Calculated properties

Within HSE06 (on a learned potential's structures, which DFT didn't relax again where its forces were small, with any size correction from that potential's own relaxations, and in HSE06's lattice), rhombohedral ScAlV2O6 (space group R3) (ion: Cu, by: interstitial, directions: 1) is found to have a HSE06 diffusion barrier for interstitial copper along the most favourable path of 0.98 eV. orthorhombic Mg3In2Si3O12 (space group Pnma) was studied in r2SCAN meta-GGA, where its calculated density equals 4.18 g/cm3, its energy above the lowest-energy combination of other phases equals 21 meV atom⁻¹ and its cohesive energy (E_coh) equals 5.65 eV atom⁻¹.